DFT results

compound; symmetry; case; theory; remark; surface energy [J/m²]
Hf2CuGe (010) surface; P21/m; film 11.2 angstroms in thickness; hybrid DFT (HSE06); doubtful: it includes the strain energy of another functional's geometry; 2.04